Formula, Space group, Case, Method, Remark, Result
(101) face of α-cristobalite (SiO2) bearing 4.9 silicon–hydrogen bonds per square nanometer, -, "reaction MoOCl4 → MoOCl4* (with its Mo=O added across a bond of the surface's Si, which opens), in-plane cell area 1.63 nm², pressure of the gas 10 Pa", transition-state theory on rev-vdW-DF2//r2SCAN+rVV10, this method missed its lab check on sticking probabilities; with estimated vibrations, log10[k(250 °C)/s⁻¹] for the adsorbed precursor state reacting -2.6
otherwise bare Si(001)-2×1 with one As atom in the nearest like top site that isn't bonded to the site, -, "reaction Cl* + H* → HCl(g) (recombinative desorption) at neighbouring atoms of two dimers in one row (Si-Cl and Si-H), surface cell area 2.36 nm²", rev-vdW-DF2//r2SCAN+rVV10, not checked against measurements, ΔE_rxn (separated products) 2.44 eV
"aqueous conversion of [Ca(C6H5O7)(H2O)5]⁻ (dodecahedral, singlet, ligand bound by 1 alcohol OH and 2 carboxyl O, protonated at coordinated alcohol O) to [Ca(C6H5O7)(H2O)3]⁻ (octahedral, singlet, ligand bound by 1 alcohol OH and 2 carboxyl O, protonated at coordinated alcohol O)", -, "balanced by liquid water; ligand, in any protonation state: citrate", PBE0-D3(BJ)/SMD//B3LYP-D4 with no outer waters, not checked against measurements, ΔG°(25 °C) -4.5 kJ/mol
SiH4* → SiH3* + H* on Cl-precovered Co/Si-terminated CoSi(100) (8.5 Cl/nm²), -, 1.17 nm² surface supercell, r2SCAN+rVV10//rev-vdW-DF2, not checked against measurements; the surface itself rearranges; the slab's lower magnetic state isn't used, "surface reaction energy ΔE, each adsorbate in its own cell -0.10 eV"
gas-phase reaction As(OEt)3 → As(OH)(OEt)2 + C2H4, -, -, ωB97M-V//PBE0-D3(BJ), not checked against measurements, reaction enthalpy ΔH_r at T = 298 K 52.9 kJ/mol; Gibbs free energy change of the reaction at 298 K and 1 bar 4 kJ/mol; Gibbs free energy change of the reaction at 500 K and 1 bar -32 kJ/mol; Gibbs free energy change of the reaction at 700 K and 1 bar -68 kJ/mol
Ru atom dissolved interstitially in amorphous La2Si2O7, -, "q = +2 e, averaged over the simulation cells", DFT-r2SCAN, a learned potential made the glass, Q_Bader(Ru) at the saddle point of the migration path 1.05 e; transition-state total magnetic moment for migration 2 μ_B; minimum Ru–neighbour separation at the saddle point of the migration path 1.99 Å; host strain energy at the saddle point of the hop 4.16 eV
transition state in the aqueous oxidation of the Si-Si bond of Si(SiH3)3-SiH3 (a cluster model of silicon) by peracetic acid, -, "3 further explicit waters, etchant at 1 mol/L, one-step oxidation; at this point: 2 Si-O bonds form, Si-Si breaks, O-O breaks and 3 H transfers", ωB97M-V/SMD//B3LYP-D4, -, Wiberg bond index of the Si–Si bond to the leaving group 0.74; IAO atomic charge at the Si centre -0.20 e; intrinsic atomic orbital (IAO) charge of the departing silicon 0.64 e; Wiberg index of the developing Si···O bond 0.14
ferroelectric lithium niobate, -, C atom occupying a Nb lattice site, DD-RSH-CAM, this method missed its lab check, (3+/2+) CTL above the VBM 2.40 eV; (3+/2+) CTL below the CBM 3.89 eV; (2+/−) CTL above the VBM 2.41 eV; (2+/−) CTL below the CBM 3.89 eV
gas-phase dissociation n-C4F9⁻ → CF3CF2CF2CF⁻ + F, -, parent molecule: nonafluorobutyl radical, ωB97M-V//ωB97X-D3(BJ), not checked against measurements, energy of dissociation at 0 K 4.76 eV
"Si(100)-(2×1), with one OH and one H on each dimer, and every OH on the same side of the row", -, "surface Si atom (bonded to O and 2 Si, and to O of the adsorbate; 1.4 Å below the adsorbate-free surface's top heavy atom) beside reacted acetylacetone (enol) (inserted into a surface Si-Si bond), coverage 0.85 per nm²", r2SCAN ΔSCF on r2SCAN+rVV10 geometries, other products may be lower, "Si 2p3/2 binding energy (referenced to the vacuum level of the adsorbate-free surface, calibrated to one measured line) 105.38 eV; Si 2p3/2 binding energy shift relative to the substrate peak 1.81 eV; initial-state Si 2p3/2 chemical shift referenced to the substrate signal 1.05 eV; Si 2p3/2 XPS shift due to final-state effects, measured from the substrate's own peak 0.76 eV"
"loss of one H atom from adsorbed CHC to the Ru(0001) surface, leaving C2* and H*, at an oxygen precoverage of 3.9 atoms per nm²", -, 1.02 nm² surface supercell, harmonic transition-state theory on RPBE//rev-vdW-DF2, "the layer rearranges into a higher form than its reference, and a lower one may exist", base-10 logarithm of the forward reaction rate constant in s⁻¹ at 200 °C -1.0; base-10 logarithm of the forward reaction rate constant in s⁻¹ at 300 °C 1.5; base-10 logarithm of the forward reaction rate constant in s⁻¹ at 400 °C 3.3; log10 of the reverse reaction rate per site in s⁻¹ at unit coverages and 300 °C 8.1
amorphous Ta2O5 with 4.7 OH per nm², -, "reaction O-H* + HfCl4 → O-HfCl3* + HCl at a full inhibitor layer of ethanol (bound by EtOH + OH* → C2H5O* + H2O; 4.7 per nm²), less one molecule per cell,, 1.27 nm² cell, gas at 10 Pa", transition-state theory on HSE06-D3(BJ)//r2SCAN+rVV10, not checked against measurements; one patch of a glass that a learned potential made; the slab has a lower form; with estimated vibrations, "Arrhenius activation energy E_a with the adsorbed state as initial state, T = 250 °C 0.33 eV; log10[k(250 °C)/s⁻¹] for the adsorbed precursor state reacting 9.9; log10 of the backward rate constant (s⁻¹) at 250 °C 8.0; log10 of the reactive sticking probability at 250 °C 0.0"
oxygen vacancy in amorphous In–Ga–O (In:Ga = 1:2), -, "180-atom supercell, sample 5", HSE06 (relaxed in HSE06) + transition-state theory with r2SCAN prefactors, a learned potential made the glass; not checked against measurements, "activation energy of diffusion for the defect in the +2 charge state, 100–400 °C 1.10 eV; log D_0 (base 10, D_0 in cm²/s) from the Arrhenius relation D = D_0 exp(-E_a/kT), q = +2, 100 to 400 °C -2.0"
pair of neutral Ti and Xe atoms in vacuum, -, "spin treatment: unrestricted, state: lowest found", scalar-relativistic ωB97M-V, unlike r2SCAN's, number of spin-up minus spin-down electrons with the atoms 2.4 Å apart 2; number of spin-up minus spin-down electrons with the atoms 2.6 Å apart 2; number of spin-up minus spin-down electrons with the atoms 2.8 Å apart 2; number of spin-up minus spin-down electrons with the atoms 3 Å apart 2
the gas-phase dissociation TeMe → Te + CH3, -, -, CCSD(T)//ωB97X-D3(BJ), not checked against measurements, 0 K bond dissociation energy 2.19 eV
bare Cu(111) slab, -, "intact adsorbed thiophene, θ = 1.14 nm⁻²", r2SCAN on r2SCAN+rVV10 geometries, -, work function after adsorption 3.84 eV
wurtzite GaN, P63mc, "B on Ga's site next to a vacancy of Ga, net spin 3 μB at charge 0 and 2 μB at charge -1, in a metastable form at charge -1", HSE06 + one-dimensional multiphonon theory, "the spin is unsure; from an extrapolated curve; other routes probably dominate; such values missed their lab check badly, and real capture can be far faster", "direct MPE hole capture cross section at 300 K (initial charge -1) 4.7e-19 cm²; direct MPE hole capture cross section at 150 K (initial charge -1) 4.5e-19 cm²; direct MPE hole capture cross section at 450 K (initial charge -1) 8.4e-19 cm²; hole trapping coefficient at 300 K via direct multiphonon emission, trap charge state -1 prior to capture 4.7e-12 cm³/s; local Arrhenius activation energy of the cross-section for capturing a hole at charge -1, near 300 K 0.02 eV"
SiGe (F-43m) with C on 6.25% of the Si sites (1.5×10²¹ cm⁻³), -, "ordered alloy, periodic array of neutral dopants, at the undoped r2SCAN lattice, no spin-orbit coupling", LAK on r2SCAN geometries, not checked against measurements, "zone-folding-corrected conduction-band group velocity relative to the undoped band's, at the Fermi level that one electron per dopant would give 0.90; fraction of spectral weight remaining in the unfolded conduction band at the one-electron-per-dopant filling level 72 %; C-derived fraction of the conduction band (CB) at the nominal Fermi level for one electron per impurity 6.8 %; replaced-atom character of the undoped conduction band at the energy corresponding to a filling of one electron per dopant 3.0 %"
the reaction MoI* + H* → Mo* + HI* on Mo(111), -, -, optB88-vdW//rev-vdW-DF2, this method puts whole depositions too far uphill, "surface reaction energy ΔE, each adsorbate in its own cell 2.34 eV"
amorphous In-Zn oxide (In:Zn = 1:3), -, "O atom (bonded to 1 In and 3 Zn; 3.03 Å from the defect) at an O vacancy (charge 0; the missing O was bonded to 2 In and 2 Zn; nearest metals Zn at 1.6 Å, Zn at 1.8 Å, In at 1.9 Å, In at 2.8 Å and Zn at 2.9 Å)", DFT-r2SCAN, not checked against measurements; a learned potential made the glass; with the core hole its sign may differ, "O 1s binding energy shift in the initial-state approximation, relative to the O mean in the pristine film -0.09 eV; initial-state contribution to the O 1s binding energy shift, referenced to the same atom with no defect present 0.09 eV"
wurtzite GaN with Zn on 25% of the cation sites and Nb on 12.5% of the cation sites, -, "stress-free, one quasi-random Ga30Zn12Nb6N48 cell, uniform polarization reversal through the layered hexagonal structure", DFT-r2SCAN, not checked against measurements, "energy barrier for polarization reversal 285.2 meV per formula unit; total energy change on polarization reversal with the dopant configuration frozen -2.6 meV per formula unit; c-axis spontaneous polarization, half the polarization change on switching 128.1 μC cm⁻²"
self-trapped holes (a peroxide at charge +2) in amorphous In-Ga-Zn oxide (In:Ga:Zn = 1:1:2), -, "on atoms within a few Å of an O site at the top of the valence band, originally bonded to Ga at 1.84 Å, Zn at 1.91 Å, Zn at 1.97 Å", DFT-HSE06, "a learned potential made the glass; not checked against measurements, and a related check on crystals missed; a single hole may be bound too weakly; one site in one model", effective correlation energy U -0.71 eV
aqueous cleavage of the Si-O bond of SiF2-O in the ring SiF2O(SiH2O)2 (a cluster model of strained SiO2) by HF with H3O⁺, -, "1 M pre-complexed etchant, +3 explicit H2O, associative route", LC-ωPBE-D3(BJ)/SMD//B3LYP-D4, this method missed its lab check; the change with temperature is unreliable, decadic logarithm of the Eyring–Polanyi rate per bond in s⁻¹ at 80 °C with the pre-formed etchant complex at 1 mol dm⁻³ 1.5
glassy InGaZnO4, -, "O atom (bonded to 1 In, 1 Ga and 1 Zn; 3.18 Å from the defect) at an O vacancy (charge 0; the missing O was bonded to 3 In and 1 Zn; nearest metals In at 1.3 Å, In at 2.1 Å, Zn at 2.2 Å, In at 2.9 Å and Ga at 3.0 Å)", HSE06 on r2SCAN geometries, such values missed their lab check; a learned potential made the glass, C_Q(¹⁷O) 4.92 MHz
one He atom on free-standing graphene with a six-atom hole (one ring), -, at the saddle point for passage through the sheet, RPBE-D3(0) on r2SCAN+rVV10 geometries, -, size of the largest atomic moment that opposes the main one (in its PAW sphere) 0.53 μB; size of the largest atomic moment (in its PAW sphere) 0.53 μB
Al(C2H5)F* -> Al(C2H5)* + F* on γ-TiAl(110) with Al termination, -, -, optB88-vdW//rev-vdW-DF2, this method puts whole depositions too far uphill, "surface reaction energy ΔE, each adsorbate in its own cell 0.33 eV"
elementary step Mo(NH2)Cl2* + H* → Mo(NH2)Cl* + HCl* on β-Mo2N(001) with mixed Mo/N termination, -, -, RPBE//rev-vdW-DF2, this method puts whole depositions too far uphill; the program warned about an electronic state, "surface reaction energy ΔE, each adsorbate in its own cell 1.59 eV"
MoF6 adsorbed on bare monoclinic HfO2(-111), -, "coverage 0.76 per nm², intact", ωB97M-V//r2SCAN+rVV10, "not checked against measurements; at best metastable, as a reacted form is lower in r2SCAN+rVV10", "electronic adsorption energy ΔE_ads, exothermic negative -2.73 eV"
"AlN(10-10), with one OH on each top Al and one H on each top N, after adsorbing 1.1 HF per nm²", -, surface unit cell of 0.93 nm², HSE06//r2SCAN+rVV10, "a rebuilt layer, which a real surface needn't reach; the starting surface has a lower form", "vacuum level shift relative to the unmodified surface, referenced to the electrostatic potential deep in the slab -0.87 eV"
"Pt(CH3)2 + H2O → PtH(CH3)2(OH) (gas phase, oxidative addition)", -, -, transition-state theory with Eckart tunneling on PBE0-D3(BJ)//ωB97X-D3(BJ), the same calculation in ωB97M-V missed its lab check on rates; may be far slower at low pressure, log₁₀[k_∞(100 °C)/(cm³ molec⁻¹ s⁻¹)] -23.2; log₁₀[k_∞(200 °C)/(cm³ molec⁻¹ s⁻¹)] -21.0; log₁₀[k_∞(300 °C)/(cm³ molec⁻¹ s⁻¹)] -19.5; log₁₀[k_∞(400 °C)/(cm³ molec⁻¹ s⁻¹)] -18.5
gaseous MoS2⁺, -, "doublet, cation of: molybdenum disulfide", ωB97X-D3(BJ), -, central atom–ligand distance d(Mo–S) 2.040 Å; S–Mo–S valence angle 105 degrees
gaseous RuCp(SiH3)(CO)⁻, -, "doublet, rearranged, anion of: carbonyl(cyclopentadienyl)(silyl)ruthenium", ωB97X-D3(BJ), -, Hirshfeld charge of the ruthenium atom 0.13 e; integrated spin density on the Ru atom (Hirshfeld partitioning) 0.75